{"compound": "RaBaSe2", "space_group": "R-3m, #166", "system": "keeping the RaSrSe2 lattice", "method": "HSE06", "remark": "without LO-TO splitting", "highest phonon wavenumber at q = 0 (without LO–TO splitting) [cm⁻¹]": 146}
{"compound": "PtCo4Pd", "space_group": "P2/m", "method": "r2SCAN", "remark": "without LO-TO splitting", "highest phonon wavenumber at q = 0 (without LO–TO splitting) [cm⁻¹]": 288}
{"compound": "L12 Pd3Sn", "space_group": "Pm-3m", "method": "vdW-DF3-opt1", "remark": "without LO-TO splitting", "highest phonon wavenumber at q = 0 (without LO–TO splitting) [cm⁻¹]": 212}
{"compound": "SbS2", "space_group": "C2/m, #12", "method": "PBEsol+D3(BJ)", "remark": "without LO-TO splitting", "highest phonon wavenumber at q = 0 (without LO–TO splitting) [cm⁻¹]": 459}
{"compound": "Ta2CoRu5", "space_group": "I4/mmm", "system": "at 1.5 GPa", "method": "MACE-MPA-0 (machine-learned potential)", "remark": "without LO-TO splitting", "highest phonon wavenumber at q = 0 (without LO–TO splitting) [cm⁻¹]": 234}
{"compound": "Sr2AuAs", "space_group": "Fm-3m, #225", "system": "keeping the Ba2AuAs lattice", "method": "WC", "remark": "without LO-TO splitting", "highest phonon wavenumber at q = 0 (without LO–TO splitting) [cm⁻¹]": 109}
{"compound": "K2TlAsI6", "space_group": "R3, #146", "method": "r²SCAN+D4", "remark": "without LO-TO splitting", "highest phonon wavenumber at q = 0 (without LO–TO splitting) [cm⁻¹]": 131}
{"compound": "Al3B2As5", "space_group": "Imm2, #44", "system": "(100) biaxial strain, ε = +1.5%", "method": "PBEsol", "remark": "without LO-TO splitting", "highest phonon wavenumber at q = 0 (without LO–TO splitting) [cm⁻¹]": 581}
{"compound": "CuBiOTe", "space_group": "P4/nmm", "method": "PBEsol", "remark": "without LO-TO splitting", "highest phonon wavenumber at q = 0 (without LO–TO splitting) [cm⁻¹]": 379}
{"compound": "Cd5HgSe4Te2", "space_group": "P3m1", "system": "+1.5% uniaxial strain along [11-20]", "method": "r2SCAN", "remark": "without LO-TO splitting", "highest phonon wavenumber at q = 0 (without LO–TO splitting) [cm⁻¹]": 191}
{"compound": "TiRh5", "space_group": "Cmmm, #65", "system": "at 15 GPa", "method": "PBEsol", "remark": "without LO-TO splitting", "highest phonon wavenumber at q = 0 (without LO–TO splitting) [cm⁻¹]": 290}
{"compound": "NbW3S2Se6", "space_group": "P3m1, #156", "method": "r²SCAN+D3(BJ)", "remark": "without LO-TO splitting", "highest phonon wavenumber at q = 0 (without LO–TO splitting) [cm⁻¹]": 412}
{"compound": "BaSrGa2Sn2", "space_group": "P4mm, #99", "method": "SevenNet-0 (machine-learned potential)", "remark": "without LO-TO splitting", "highest phonon wavenumber at q = 0 (without LO–TO splitting) [cm⁻¹]": 129}
{"compound": "Ge4S2SeTe", "space_group": "Cm, #8", "system": "at 1.5 GPa", "method": "PBEsol", "remark": "without LO-TO splitting", "highest phonon wavenumber at q = 0 (without LO–TO splitting) [cm⁻¹]": 259}
{"compound": "ZrTi2CuO", "space_group": "I4/mcm, #140", "method": "PBEsol", "remark": "without LO-TO splitting", "highest phonon wavenumber at q = 0 (without LO–TO splitting) [cm⁻¹]": 600}
{"compound": "Al2In2PAsSb2", "space_group": "Fmm2", "system": "+1% uniaxial strain along [100]", "method": "HSEsol", "remark": "without LO-TO splitting", "highest phonon wavenumber at q = 0 (without LO–TO splitting) [cm⁻¹]": 369}